| crystal | space group | theory | hole eff. mass (directional harmonic avg.) [m_e] |
|---|---|---|---|
| ZrTeSe4 | C2/m | r²SCAN+D3(BJ) | 0.179 |